First-principles data

## NaCl-type HgO, at 12 GPa
AM05 results
DOS near E$_F$ (about ±0.2 eV): 0.358 states/eV per atom
Fermi-surface average of v$_F$: 3.512 10⁵ m/s

## Ca$_2$LaBiO$_6$ [#12]
mBJ results
calculated direct gap E$_g$,dir: 2.846 eV

## CaMgPd$_2$Si$_2$ [#164]
DFT (LDA) results
DOS near E$_F$ (about ±0.2 eV): 0.420 states/eV per atom

## Sn$_3$Zn$_2$SeTe$_4$ [#160]
PET-OMat-S (machine-learned potential) results
lowest optical-branch frequency at the BZ center (negative for an imaginary mode): -34.21 cm⁻¹

## HfCr$_4$Ga$_3$ [#123]
DFT-PBEsol results
net magnetic moment μ: 1.1 μB per atom

## Mn$_5$Ir [#38]
DFT-PBEsol results
E$_{form}$: -0.1 eV per atom

## Mg2Zn2SSe3 [R3m]
DFT-r2SCAN results
effective mass of electrons: 0.19 m_0

## Ti2TaC [P63/mmc], at 20 GPa
HSE03 results
DOS near E$_F$ (about ±0.2 eV): 0.652 states/eV per atom